Calculated properties

HSE06 gives the (100) surface of SbO(SO4) [P-1] (ending in O over S, O, 2 O and O, from the bulk band edges) an electron affinity of 5.82 eV.
r²SCAN predicts that fcc indium(111) (In-terminated, with In beneath) has an outer atoms move out from slab middle (In) of 0.09 Å.
r2SCAN+U predicts that the (10-14) surface of CoCO3 [R-3c] (ending in O over CoCO) has a surface energy of 0.57 J/m².
r²SCAN gives the (100) surface of LaNi2Al5 [Immm] (ending in LaNi2Al5 over LaNi2Al5) a work function of 4.35 eV.
r²SCAN gives SrRh2O4(010) [Pmmn, orthorhombic] (terminated by half a plane of Sr, with 2 O beneath) an outer atoms move out from slab middle (Sr) of -0.34 Å.
r2SCAN with HSE06 band edges predicts that the point defect Co_Cu in CaCuAs [P63/mmc, hexagonal] (remark: further charges may be stable) has a zero phonon line (hole capture at charge -1) of 0.35 eV, a relaxation energy (hole capture at charge -1) of 0.20 eV, a mean phonon energy (hole capture at charge -1) of 21 meV, a lower bound on the Huang Rhys factor (hole capture at charge -1) of 9.7 and a classical barrier to nonradiative capture (hole capture at charge -1) of 0.03 eV.
PBE0 gives Zr on Hf's site next to interstitial F in monoclinic HfO2 [P21/c] (remark: Zr_Hf–F_i(+1) can rearrange into a lower defect; the host may rearrange around Zr_Hf–F_i(0); Zr_Hf–F_i can rearrange into a lower defect) a transition level above valence band (+1/0) of 0.88 eV.
r2SCAN with HSE06 band edges predicts that the point defect K_i in potassium orthostannate [P-1, triclinic] (Δμ at the growth limit of lowest defect ΔHf) has a formation energy with Fermi level at valence band top (charge +1) of -2.47 eV and a formation energy with Fermi level at valence band top (charge 0) of 1.42 eV.
r²SCAN predicts that Ca13Al14(110) [C2/m, monoclinic] (Ca-terminated, with Ca and Ca beneath) has a work function of 2.47 eV.
r2SCAN+rVV10 with HSE06 band edges predicts that the point defect S_O in orthorhombic vanadia [Pmmn, orthorhombic] (Wyck. 4e, frac. coords [0.25, 0.1, 0.49]) (remark: further charges may be stable) has a unpaired electrons (charge +4) of 0.00, a unpaired electrons (charge +3) of 1 and a unpaired electrons (charge 0) of 0.00.
HSE06 gives ordered CdTe0.75S0.25(100) [Pmm2, orthorhombic] (Cd2Te2-terminated, with Cd2TeS beneath, from the bulk band edges) an electron affinity of 4.47 eV.
r²SCAN predicts that Nb5Pd4P4(110) [I4/m, tetragonal] (terminated by half a plane of Pd, with NbP beneath) has a work function of 4.10 eV.
r²SCAN predicts that the point defect V_Al (q = 0) in hexagonal monocalcium aluminate (Al-rich chemical potential, lattice site 6c, frac. coords. [0.02, 0.34, 0.7]) has a unrelaxed formation energy of 13.66 eV and a change of net moment of 1 μB.
r2SCAN+rVV10 with HSE06 band edges predicts that ordered Hf0.75Zr0.25S2 [R-3m, rhombohedral] (remark: only lower bounds) has a p type limit above valence band of 0.55 eV and a n type limit below conduction band of -0.86 eV.
r²SCAN predicts that palladium metaarsenate(10-10) [P-31m, trigonal] (terminated by 2 O, with As beneath) has a surface energy of 1.23 J/m².
HSE06 predicts that a randomly substituted solid solution of PbTe0.629Se0.371 [Fm-3m, cubic] has a calculated gap bowing of 0.21 eV.
r2SCAN with HSE06 band edges predicts that Sn vacancy in Sn3O4 [P42/mbc] (site 8h at 0.15 0.17 0, in the growth that favours it most) (remark: further charges may be stable) has a formation energy with Fermi level at valence band top (charge -2) of 4.66 eV.
HSE06 gives the (001) surface of Rb5GeP3 [Pnma] (ending in Rb over P, from the bulk band edges) an ionization energy of 2.36 eV.
HSE06 gives O-vacancy-assisted migration of O-site S in hexagonal lanthanum(III) oxide (doubly positive) (remark: this method missed its lab check) a migration barrier (within the (0 0 1) plane) of 1.47 eV.
r2SCAN on a learned potential's paths gives Cu vacancy hopping in fcc copper (path: the easiest) a migration barrier of 0.80 eV.
HSE06 gives the F_O–Ga_Hf complex in ordered Hf0.5Zr0.5O2 [Pc, monoclinic] (chemically ordered alloy) a metastable transition level above valence band (0/-1) of 5.19 eV and a metastable transition level below conduction band (0/-1) of 0.39 eV.
r²SCAN gives CaCu5-type YFe5(10-11) [P6/mmm, hexagonal] (terminated by half a plane of Fe, with Fe and YFe2 beneath) an outer atoms move out from slab middle (Fe) of -0.15 Å.
HSE06 predicts that the W_In–V_Zn complex in IGZO [P2/m, monoclinic] (chemically ordered alloy) (remark: W_In(+3) may not be converged) has a binding energy (positive if they attract) (W_In(+3) + v_Zn(-1) → W_In–v_Zn(+2)) of 1.64 eV and a binding energy (positive if they attract) (W_In(+3) + v_Zn(-2) → W_In–v_Zn(+1)) of 2.39 eV.
r2SCAN+rVV10 with HSE06 band edges gives the point defect W_V in V2O3(SeO3)2 [P21/c, monoclinic] (Wyck. 4e, frac. coords [0.04, 0.17, 0.43]) a unpaired electrons (charge +1) of 0.00 and a unpaired electrons (charge 0) of 1.